DFT results

CaNiSn in Pnma, no. 62 (elements: metals) was studied in r²SCAN, where its formation energy E_f of the most favorable swap defect between two different elements equals 1.59 eV.

Within r²SCAN, Zr3Ni in Cmcm, no. 63 (elements: metals) is found to have a formation energy E_f of the most favorable swap defect between two different elements of 1.51 eV.

Within r2SCAN+rVV10, SrCd2As2 in P63/mmc is found to have a formation energy E_f of the most favorable swap defect between two different elements of 2.62 eV.

LiSr2Si3 in Fddd, no. 70 (elements: metals) was studied in r²SCAN, where its formation energy E_f of the most favorable swap defect between two different elements equals 0.91 eV.